[DFT (r2SCAN)] monoclinic RbInBr₄ (P2₁/c): lattice parameter along the a axis = 8.022 Å, lattice parameter b = 7.271 Å, c-axis lattice parameter = 7.266 Å, density = 4.093 g/cm³, mean NN distance = 2.762 Å, β (conventional cell) = 95.52 °
[rSCAN] (112̄0) trigonal SrMg₂N₂ surface (P3̄m1), t_film = 3.6 Å: conduction band minimum below the vacuum level = 2.57 eV